DFT results

r²SCAN+rVV10 gives a D022 NbGa3(101)/hexagonal ZnS(10-10) [4H polytype] junction (remark: this method failed a lab check: work of separation) a work of interfacial separation of 1.24 J m⁻².
r²SCAN+rVV10 predicts that a β-MoTe2(001)/tetragonal Ca4Sb2O(001) junction (remark: this method failed a lab check: work of separation) has a work of interfacial separation of 0.43 J m⁻².
r²SCAN+rVV10 predicts that a fcc Pd(100)/perovskite LaLuO3(100) junction (remark: this method failed a lab check: work of separation) has a work of interfacial separation of 1.69 J m⁻².
r²SCAN+rVV10 gives R-3m Ba3Nb2O8(01-12) on P4/nmm ThOTe(001) a work of interfacial separation of 0.57 J m⁻², a minimum interfacial distance of 2.26 Å and an interface dipole of -1.75 eV.